ωB97M-V//ωB97X-D3(BJ) predicts that gaseous InMe3(thf) (name: trimethyl(tetrahydrofuran)indium) (remark: not checked against measurements; the ion is at best metastable) has an anion vertical detachment energy (the anion is in loosely held pieces) of 1.13 eV. r²SCAN with HSE06 band edges gives indium incorporated on the tantalum sublattice in B-Ta2O5 (using elemental reference phases for the atomic chemical potentials) (remark: not checked against measurements) a formation energy with Fermi level in mid gap of 6.28 eV and a most stable charge with Fermi level in mid gap of -2 e. r2SCAN predicts that a Zn atom (bonded to 5 O; 3.99 Å from the defect) at an O vacancy holding one H (charge -1; as H on metal; the missing O was bonded to 2 Ga and 2 Zn; nearest metals Ga at 1.3 Å, Zn at 1.8 Å, Zn at 2.1 Å, Zn at 3.2 Å and Zn at 3.4 Å) in non-crystalline Ga-Zn oxide of metal composition Ga:Zn = 1:1 (remark: not checked against measurements; a learned potential made the glass; metals trap two of the electrons, and in HSE06 such forms are almost never as stable as charge +1; without the cell's charged background, about 0.2 eV higher per unit of positive charge; with the core hole its sign may differ) has an initial-state Zn 1s binding-energy shift (relative to its element's mean in the defect-free film) of 0.20 eV and an initial-state Zn 1s binding-energy shift (relative to the same atom without the defect) of 0.06 eV. r²SCAN+rVV10 on rescaled PBEsol geometries gives the densely packed steps that alternate between A and B on the (0001) facet of Ti (P6_3/mmc) (unreconstructed monatomic steps, vicinal (01-19) surface, terrace width 11.3 Å, averaged over the two alternating steps) (remark: run without spin, though a magnetic state lies lower; such dipoles came out smaller than the few measured ones) a step dipole moment per period (positive if it lowers the work function) of 0.418 D. transition-state theory on r²SCAN+rVV10 (no better than guessing on published processes) gives the initial uptake of tricarbonyl(trimethylenemethane)ruthenium after the inhibitor HCOOH (100 Pa; a layer with a one-molecule gap in each cell wherever it stays) on clean TiN(100) vs. amorphous Si3N4 (4.3 NH2/nm², 4.3 NH/nm²) (precursor partial pressure 10 Pa) (remark: this method missed its lab check on sticking probabilities; first steps on ideal surfaces, not a film's selectivity; one patch of a glass that a learned potential made; the limits are for a further step that takes 1 s or no time; the slab has a lower form; this approach missed its lab check on selectivity; uptake on Si3N4 may be too low; uptake on TiN(100) may be too low) a lower limit of log10 of the uptake rate on TiN(100) over that on Si3N4 (150 °C) of -3.2, a lower limit of log10 of the uptake rate on TiN(100) over that on Si3N4 (250 °C) of -3.1, a lower limit of log10 of the uptake rate on TiN(100) over that on Si3N4 (350 °C) of -2.9, a upper limit of log10 of the uptake rate on TiN(100) over that on Si3N4 (150 °C) of 5.8, a upper limit of log10 of the uptake rate on TiN(100) over that on Si3N4 (250 °C) of 4.3 and a upper limit of log10 of the uptake rate on TiN(100) over that on Si3N4 (350 °C) of 3.3. LAK on r²SCAN geometries predicts that Zn-site-doped ZnO (P63mc, [Ca]/([Ca]+[Zn]) = 6.25%, N_Ca = 2.6×10²¹ cm⁻³) (periodic dopants in the neutral charge state, lattice vectors of the r2SCAN-relaxed undoped host, spin-orbit effects omitted) (remark: the same calculation in HSE06 missed its lab check) has a calculated change in the band gap on doping (between the host-like band edges) of 0.164 eV. r²SCAN + T-matrix and Boltzmann transport gives arsenic incorporated on the gallium sublattice in gallium phosphide (GaP) (uncharged defects, concentration 1×10^20 cm^-3) (remark: this method missed its lab check) a mean phonon-defect scattering rate from the force-constant change alone (0.5 THz) of 0.24 ns⁻¹, a mean phonon-defect scattering rate from the force-constant change alone (1 THz) of 5.6 ns⁻¹, a mean phonon-defect scattering rate from the force-constant change alone (1.5 THz) of 69 ns⁻¹, a mean phonon-defect scattering rate from the force-constant change alone (2 THz) of 280 ns⁻¹ and a mean phonon-defect scattering rate from the force-constant change alone (3 THz) of 71 ns⁻¹. RPBE//r²SCAN+rVV10 gives the etch reaction HfF4(s) + 2 NH3(g) → HfF4(NH3)2(g) of bulk HfF4 (C2/c) (remark: only r2SCAN+rVV10 has a lab check's verdict) an overall reaction energy per atom removed of -0.76 eV. HSE06 on r²SCAN geometries predicts that a Ga atom (neighbours O at 1.81, 1.87, 1.91 and 1.94 Å; nearest metal Ga at 3.11 Å; 2.3 Å from the defect) at interstitial H (charge 0; as H on metal; nearest metals Ga at 2.0 Å, Ga at 2.1 Å, Ga at 2.3 Å, Ga at 2.5 Å and Ga at 3.0 Å) in non-crystalline Ga-Zn oxide of metal composition Ga:Zn = 5:1 (remark: a learned potential made the glass; this form is never the stable one in HSE06) has a net s spin on the atom (in its PAW sphere) of -0.004 electrons, a net p spin on the atom (in its PAW sphere) of -0.006 electrons and a net d spin on the atom (in its PAW sphere) of 0.001 electrons. rev-vdW-DF2 gives CH4(a) → CH3(a) + H(a) on CoSi(100)-Co/Si (remark: not checked against measurements) a reaction energy (each species adsorbed separately) of 0.16 eV. PBE0-D3(BJ)/SMD//B3LYP-D4 gives Ge–Ge bond cleavage in the SiGe cluster model GeH(GeH3)(SiH3)-GeH3 by OH⁻ in aqueous solution (microsolvated by 3 additional H2O, c(etchant) = 1 mol/L, direct path without an adduct) (remark: this method missed its lab check) a Gibbs energy of the reactant complex relative to the separated reactants (25 °C) of 28.1 kJ/mol, a Gibbs energy of the first transition state relative to the separated reactants (Ge-O forms, Ge-Ge breaks and H transfer, 25 °C) of 94.4 kJ/mol, a Gibbs energy of the intermediate relative to the separated reactants (with the bond broken and a new group on the center, 25 °C) of 93.4 kJ/mol, a Gibbs energy of the second transition state relative to the separated reactants (H transfer, 25 °C) of 112.8 kJ/mol and a Gibbs energy of the product complex relative to the separated reactants (25 °C) of 55.1 kJ/mol. r²SCAN on r²SCAN+rVV10 geometries gives a C atom (bonded to H, N and 2 C; one of 2 alike) of gaseous (diisopropylamino)silane (SiH3(NiPr2)) (isolated gas-phase molecule) a Bader charge of C (ground state) of 0.43 e, a Bader charge of C (with the core hole, counting its charge) of -0.72 e and a range of the initial-state C 1s shifts over the like atoms (highest less lowest) of 0.08 eV. r²SCAN on r²SCAN+rVV10 geometries predicts that a Cl atom (bonded to Si; one of 4 alike) of intact adsorbed Si2Cl6 on hydroxylated α-Al2O3(0001) surface with 15.3 bridging OH groups per nm² (adsorbed at an areal density of 0.73/nm²) (remark: partly dissociated, with a bond stretched by over 18%; a bond of the surface opens) has a Bader charge of Cl (ground state) of -0.74 e, a Bader charge of Cl (with the core hole, counting its charge) of 0.00 e, an adsorbate's gain of Bader electrons with the core hole (which overstates the charge transfer) of 0.09 and a range of the initial-state Cl 2p3/2 shifts over the like atoms (highest less lowest) of 0.38 eV. r2SCAN predicts that Ni-substituting Ag at the [001] symmetric tilt Σ5 (310) grain boundary in CsCl-type NiAl (replacing the most tightly squeezed nickel atom, one solute atom for every 0.78 nm²) (remark: not checked against measurements) has a segregation energy from a substitutional site in bulk NiAl (negative if bound) of 0.03 eV. ωB97M-V//ωB97X-D3(BJ) predicts that the gas-phase dissociation Ga(acac)2 → Ga(acac) + acac (acac: acetylacetonato) (remark: not checked against measurements) has a bond dissociation energy at 0 K of 1.80 eV. scalar-relativistic MP2 predicts that an isolated pair of neutral Sb and W atoms (lowest electronic state found, relative to the separate atoms) (remark: not checked against measurements) has an interaction energy (0.45 Å apart) of 5710.1 eV and an interaction energy (1 Å apart) of 289.5 eV.